First-principles data

orthorhombic KNbO3, under biaxial strain of -0.8% in the (010) plane / PET-OMat-S+D3(BJ) (machine-learned potential) / energy relative to the unstrained structure: 1.654 meV per atom / avg. in-plane stress (+ = tension): -2.520 GPa
rock salt GaN, uniaxial strain ∥ [001]: +2% / PET-MAD-S 1.6 (machine-learned potential) / energy relative to the unstrained structure: 2.447 meV per atom / uniaxial normal stress (compression negative): 4.089 GPa
GeSi2 [No. 119], uniaxial strain ∥ [001]: +1.2% / GFN1-xTB (tight binding) / energy relative to the unstrained structure: 0.836 meV per atom / uniaxial normal stress (compression negative): 0.988 GPa
BiSbV2O8 [No. 3], under biaxial strain of +1.5% in the (100) plane / PBEsol / energy relative to the unstrained structure: 1.179 meV per atom / avg. in-plane stress (+ = tension): 0.754 GPa